r2SCAN meta-GGA run on Na2LiAu3 [P63/mmc] finished: a = 5.554 Å, lattice constant c = 8.638 Å; vs measured: a = 5.53, c = 8.674 Å (ordered MgZn2 type)
r2SCAN meta-GGA run on monoclinic IrGe₂ [C2/m] finished: a = 5.839 Å, b = 11.52 Å, lattice constant c = 5.856 Å
r2SCAN meta-GGA run on orthorhombic SnRu₆Hf₅ [Immm] finished: a = 4.555 Å, b = 6.452 Å, lattice constant c = 13.69 Å
GGA-PBEsol run on tetragonal CuIn₂Cl₂Br₂ [I4/mmm] finished: a = 4.681 Å, lattice constant c = 15.86 Å, density ρ = 5.008 g/cm³, mean nearest-neighbour distance = 2.638 Å, In–neighbour distance averaged over the 9 closest atoms = 3.254 Å
r2SCAN meta-GGA run on RbMo3Se3 [P63/m] finished: a = 9.424 Å, lattice constant c = 4.495 Å, density ρ = 5.862 g/cm³, mean nearest-neighbour distance = 2.768 Å, smallest interatomic separation = 2.628 Å; vs measured: a = 9.243 Å
r2SCAN+rVV10 run on TaWSSe3 [P-6m2] finished: a = 3.345 Å, lattice constant c = 25.73 Å
HSE06 hybrid DFT run on orthorhombic Al₃Ga₂P₄As [Imm2] finished: a = 3.890 Å, b = 3.890 Å, lattice constant c = 27.50 Å, density ρ = 3.346 g/cm³, mean nearest-neighbour distance = 2.375 Å, smallest interatomic separation = 2.368 Å
r2SCAN meta-GGA run on monoclinic Ge₅Si₇ [Pm] finished: a = 5.530 Å, b = 3.913 Å, lattice constant c = 11.74 Å
r2SCAN meta-GGA run on CuCdAlS3 [Cm] finished: a = 12.81 Å, b = 3.835 Å, lattice constant c = 5.529 Å
r2SCAN meta-GGA run on Sn2SiGe3 [P1] finished: a = 4.197 Å, b = 7.264 Å, lattice constant c = 11.08 Å
r2SCAN meta-GGA run on Sr6AgCu [P-31c], Pt substituting for Ag, 1 in 4 finished: a = 7.613 Å, lattice constant c = 14.49 Å, average distance from the dopant site to its 6 nearest neighbors = 3.007 Å, relative change in volume per atom = -1.263 %
r2SCAN meta-GGA run on monoclinic Sc₄SiTe₃ [P2/c], S substituting for Te (S_Te) (site 1 of 3), 1 in every 12 substituted finished: a = 7.113 Å, b = 8.127 Å, lattice constant c = 6.993 Å, average distance from the dopant site to its 6 nearest neighbors = 2.738 Å, relative change in volume per atom = -2.294 %
r2SCAN+D3(BJ) run on InGaSSe [C2/m], Pb substituting for Ga, 1 in 6 finished: a = 11.18 Å, b = 3.889 Å, lattice constant c = 9.692 Å, average distance from the dopant site to its 4 nearest neighbors = 2.816 Å, relative change in volume per atom = 0.837 %
r2SCAN+rVV10 run on monoclinic TiS₃ (titanium trisulfide) [P2₁/m], Co substituting for Ti (Co_Ti), doped with 12.5% cobalt finished: a = 4.950 Å, b = 3.429 Å, lattice constant c = 8.892 Å, average distance from the dopant site to its 8 nearest neighbors = 2.593 Å, relative change in volume per atom = 0.745 %
r2SCAN meta-GGA run on trigonal ordered ZnSe₀.₁₂₅Te₀.₈₇₅ [P3m1], Li substituting for Zn (Li_Zn) (site 5 of 8), 1 in every 24 substituted finished: a = 4.266 Å, lattice constant c = 28.27 Å, average distance from the dopant site to its 4 nearest neighbors = 2.672 Å, relative change in volume per atom = 0.008 %
r2SCAN meta-GGA run on cubic Ag₃AsSe₄ [P4̄3m] finished: a = 5.937 Å
r2SCAN+rVV10 run on hexagonal GeSb4Te7 [P-3m1], Si substituting for Sb (site 1 of 2), 1 in 16 finished: a = 4.241 Å, lattice constant c = 24.01 Å, average distance from the dopant site to its 6 nearest neighbors = 2.967 Å, relative change in volume per atom = -1.837 %
r2SCAN meta-GGA run on orthorhombic SnZnAg₂S₂Te₂ [Fmm2], Sb substituting for Sn (Sb_Sn), 1 in every 4 substituted finished: a = 8.232 Å, b = 8.569 Å, lattice constant c = 12.42 Å, average distance from the dopant site to its 4 nearest neighbors = 2.780 Å, relative change in volume per atom = 0.375 %
r2SCAN meta-GGA run on monoclinic Ni₇CoSi₂Ge₂ [Pm], Ga substituting for Si (Ga_Si) (next to 10 Ni), 1 in every 4 substituted finished: a = 5.034 Å, b = 3.719 Å, lattice constant c = 7.146 Å, average distance from the dopant site to its 10 nearest neighbors = 2.463 Å, relative change in volume per atom = 0.634 %
r2SCAN meta-GGA run on orthorhombic CuIr₃Sr₂Ge₄ [C222], Al substituting for Ge (Al_Ge) (site 1 of 3), 1 in every 12 substituted finished: a = 6.077 Å, b = 6.081 Å, lattice constant c = 10.21 Å, average distance from the dopant site to its 4 nearest neighbors = 2.523 Å, relative change in volume per atom = -0.160 %
r2SCAN meta-GGA run on tetragonal Pd₅ScTe [P4/mmm], Cl substituting for Te (Cl_Te), 1 in every 4 substituted finished: a = 4.038 Å, lattice constant c = 7.438 Å, average distance from the dopant site to its 8 nearest neighbors = 2.716 Å, relative change in volume per atom = -0.629 %
HSE06 hybrid DFT run on monoclinic Bi₂MgO₄ [C2/m] finished: a = 10.34 Å, b = 3.365 Å, lattice constant c = 6.722 Å
r2SCAN meta-GGA run on IrPt3Sb8 [R-3] finished: a = 9.163 Å, lattice constant c = 11.28 Å
r2SCAN meta-GGA run on TiWPt2Si4 [P4/mmm] finished: a = 4.137 Å, lattice constant c = 6.540 Å